MS2 gives KNbCl6 (potassium hexachloroniobate(V)) [I-4m2] (remark: doubtful: it includes the strain energy of another functional's geometry) an energy relative to the P21 phase of 2.68 meV atom⁻¹.